DFT results

amorphous SiO2 with 4.1 OH per nm², reaction O-H* + HfCp(NMe2)3 → O-Hf(C5H5)(NMe2)2* + HNMe2 (HfCp(NMe2)3 = (cyclopentadienyl)tris(dimethylamido)hafnium) at a full inhibitor layer of butanoic acid (bound by nPrCOOH + OH* → C4H7O2* + H2O; 3.4 per nm²), 1.45 nm² cell | ωB97M-V//r2SCAN+rVV10 (remark: not checked against measurements; from a constrained structure, not a true saddle; one patch of a glass that a learned potential made; the slab has a lower form) | apparent activation energy relative to the separated reactants -0.19 eV | transition-state energy relative to the adsorbed state 0.78 eV | change in transition-state energy due to the inhibitor (inhibited − uninhibited, most favorable site on each) 1.52 eV
pristine W(110), reaction Ru(EtCp)(NC4H4) → Ru(EtCp)* + NC4H4* (Ru(EtCp)(NC4H4) = (ethylcyclopentadienyl)(pyrrolyl)ruthenium), lateral cell area: 1.13 nm² | optB88-vdW//r2SCAN+rVV10 (remark: r2SCAN+rVV10 missed its lab check on barriers; a higher saddle may lie on the way) | apparent activation energy relative to the separated reactants -3.79 eV
pristine Ru(0001), reaction [C2H3O2]* + HfCl4 → Cl* + [C2H3O2]HfCl3* at a full inhibitor layer of acetic acid (bound by AcOH → C2H3O2* + ½ H2; 7.6 per nm²), less one molecule per cell,, lateral cell area: 1.57 nm² | optB88-vdW//r2SCAN+rVV10 (remark: not checked against measurements; a higher saddle may lie on the way) | apparent activation energy relative to the separated reactants -0.54 eV | transition-state energy relative to the adsorbed state 0.55 eV
amorphous HfO2 with 6.7 OH/nm², reaction O-H* + Hf(NMe2)4 → O-Hf(NMe2)3* + HNMe2 (Hf(NMe2)4 = tetrakis(dimethylamido)hafnium) at a full inhibitor layer of bis(dimethylamino)dimethylsilane (bound by SiMe2(NMe2)2 + H* → SiC4H12N* + C2H7N; 1.7 per nm²), lateral cell area: 1.19 nm² | rev-vdW-DF2//r2SCAN+rVV10 (remark: not checked against measurements; includes a rearrangement of the surface; one patch of a glass that a learned potential made; the top may be a constrained point on the way into the layer) | apparent activation energy relative to the separated reactants 0.49 eV | change in transition-state energy due to the inhibitor (inhibited − uninhibited, most favorable site on each) 2.16 eV
amorphous Si3N4 with 4.3 NH2 and 4.3 NH per nm², reaction Mo(CO)6 → MoC6O6(NH2)* (in which the surface's Si-N bond parts, with what it took from the surface in brackets) at a full inhibitor layer of CF3COOH (bound by CF3COOH + NH2* → C2O2F3* + NH3; 3.4 per nm²), 1.16 nm² cell | r2SCAN+rVV10 (remark: not checked against measurements; its edge-sharing tetrahedra may be unusually reactive; one patch of a glass that a learned potential made; the slab has a lower form) | apparent activation energy relative to the separated reactants 1.56 eV | transition-state energy relative to the adsorbed state 2.25 eV | change in transition-state energy due to the inhibitor (inhibited − uninhibited, most favorable site on each) 0.56 eV | reaction energy from the separated reactants to the adsorbed products -0.28 eV
TiN(100) (clean surface), reaction [C4H9O3P]H* + RuO4 → [C4H9O3P]ORuO2(OH)* at a full inhibitor layer of butylphosphonic acid (bound by BuPO3H2 → PC4H10O3* + ½ H2; 5.6 per nm²), lateral cell area: 1.78 nm² | rev-vdW-DF2//r2SCAN+rVV10 (remark: not checked against measurements; an unconfirmed saddle; its electronic state is in doubt) | apparent activation energy relative to the separated reactants 0.74 eV
amorphous Al2O3 with 7.2 OH per nm², reaction O-[C4H12NSi]* + MoO2Br2 → O-MoOBr2(O[C4H12NSi])* at a full inhibitor layer of bis(dimethylamino)dimethylsilane (bound by SiMe2(NMe2)2 + H* → SiC4H12N* + C2H7N; 1.8 per nm²), 1.11 nm² cell | r2SCAN+rVV10 (remark: not checked against measurements; from a constrained structure, not a true saddle; one patch of a glass that a learned potential made; the slab has a lower form) | apparent activation energy relative to the separated reactants 1.09 eV | transition-state energy relative to the adsorbed state 2.41 eV
pristine Cu(111), reaction Hf(NMe2)4 → Hf(NMe2)3* + NMe2* (Hf(NMe2)4 = tetrakis(dimethylamido)hafnium) at a full inhibitor layer of thiophene (bound by thiophene → C4H3S* + ½ H2; 4.7 per nm²), less one molecule per cell,, lateral cell area: 1.48 nm² | optB88-vdW//r2SCAN+rVV10 (remark: not checked against measurements; a surface atom is drawn up, over an unknown barrier; an unconfirmed saddle; the inhibitors move aside, over an unknown barrier) | apparent activation energy relative to the separated reactants 0.90 eV | transition-state energy relative to the adsorbed state 1.92 eV